At the r²SCAN+rVV10 with HSE06 band edges level, the point defect O_{As} in As₂BaGa₂ in P2₁/c, #14 (Wyckoff position 4e (0.29, 0.11, 0.97), at the chemical potential limit most favorable to the defect) shows an energy of formation for net charge +1 with the electron chemical potential at the VBM of 1.17 eV, an energy of formation for net charge -1 with the electron chemical potential at the VBM of 2.80 eV, an energy of formation for net charge -2 with the electron chemical potential at the VBM of 4.28 eV and an energy of formation for net charge -3 with the electron chemical potential at the VBM of 5.77 eV.
At the r²SCAN+rVV10 with HSE06 band edges level, Sb vacancy in BaSb2Se4 in P21/c (site 4e at 0.4 0.03 0.59, in the growth that favours it most) shows an energy of formation for net charge +1 with the electron chemical potential at the VBM of 0.52 eV, an energy of formation for net charge -1 with the electron chemical potential at the VBM of 1.43 eV and an energy of formation for net charge -3 with the electron chemical potential at the VBM of 2.87 eV.
At the r²SCAN with HSE06 band edges level, the point defect F_{S} in CuS₃ScSr in Cmcm, #63 (8f position, fractional coordinates 0, 0.37, 0.56, synthesis conditions most favouring the defect) shows an energy of formation for net charge +1 with the electron chemical potential at the VBM of 0.43 eV, an energy of formation for net charge 0 with the electron chemical potential at the VBM of 2.28 eV and an energy of formation for net charge -1 with the electron chemical potential at the VBM of 4.83 eV.
At the r²SCAN with HSE06 band edges level, the point defect Sn_{In} in In₂MoO₆ in P4₂/mnm, #136 (at the chemical potential limit most favorable to the defect) (remark: further charges may be stable; Its formation energy is below zero at every Fermi level, so either the crystal takes up this defect in bulk, or a competing phase that would limit it isn't listed) shows an energy of formation for net charge +1 with the electron chemical potential at the VBM of -2.62 eV and an energy of formation for net charge 0 with the electron chemical potential at the VBM of -0.64 eV.